1. clean Rh(111), surface Rh atom (bonded to 9 Rh, and to C of the adsorbate; 0.1 Å above the adsorbate-free surface's top heavy atom) beside intact adsorbed CF3, adsorbed at a surface density of 1.01 × 10¹⁴ per cm²: r2SCAN on r2SCAN+rVV10 geometries Bader effective charge of rhodium in the ground state 0.06 e, Bader charge of Rh with the core hole (hole charge included) -0.07 e